| Crystal | Space group | System | Functional | out-of-plane strain normal to (11-20) [%] |
|---|---|---|---|---|
| trigonal TaW2Mo3N6 | P3m1, No. 156 | +0.75% (11-20) biaxial strain | DFT-PBEsol | -1.073 |
| CoPdNi | P3m1 | -1% biaxial strain in the (11-20) plane | DFT-PBE | 0.819 |
| MgSnN2 | R3m | +2% biaxial strain in the (11-20) plane | DFT-PBEsol | -1.170 |
| rhombohedral Cd3Mg4S4Se3 | R3m, No. 160 | +1.2% (11-20) biaxial strain | DFT-PBEsol | -1.151 |